Calculated properties

O2 adsorbed on Si-terminated C54-TiSi2(111) by detailed balance with unit sticking on r²SCAN+rVV10//rev-vdW-DF2 (remark: the same calculation in rev-vdW-DF2 missed its lab check on binding energies; some starts fell apart, so it may be short-lived) -> desorption rate constant at 200 °C, log10(k/s⁻¹) -8.1, desorption rate constant at 300 °C, log10(k/s⁻¹) -3.9, desorption rate constant at 400 °C, log10(k/s⁻¹) -1.0
H2/Mo(110) by detailed balance with unit sticking on optB88-vdW//rev-vdW-DF2 (remark: the same calculation in rev-vdW-DF2 missed its lab check on binding energies) -> desorption rate constant at 200 °C, log10(k/s⁻¹) 11.0, desorption rate constant at 300 °C, log10(k/s⁻¹) 11.6, desorption rate constant at 400 °C, log10(k/s⁻¹) 11.9
atomic Cl adsorbed on Mo/Si-terminated tetragonal MoSi2(110) by detailed balance with unit sticking on r²SCAN+rVV10//rev-vdW-DF2 (remark: the same calculation in rev-vdW-DF2 missed its lab check on binding energies) -> desorption rate constant at 200 °C, log10(k/s⁻¹) -25.4, desorption rate constant at 300 °C, log10(k/s⁻¹) -18.6, desorption rate constant at 400 °C, log10(k/s⁻¹) -13.7
CH3NC(CH3)NCH2/Ru(0001) by detailed balance with unit sticking on r²SCAN+rVV10//rev-vdW-DF2 (remark: the same calculation in rev-vdW-DF2 missed its lab check on binding energies) -> desorption rate constant at 200 °C, log10(k/s⁻¹) -20.4, desorption rate constant at 300 °C, log10(k/s⁻¹) -13.5, desorption rate constant at 400 °C, log10(k/s⁻¹) -8.8
SiHF3/Rh(211) by detailed balance with unit sticking on rev-vdW-DF2 (remark: this method missed its lab check on binding energies; some starts fell apart, so it may be short-lived) -> desorption rate constant at 200 °C, log10(k/s⁻¹) 13.3, desorption rate constant at 300 °C, log10(k/s⁻¹) 13.5, desorption rate constant at 400 °C, log10(k/s⁻¹) 13.6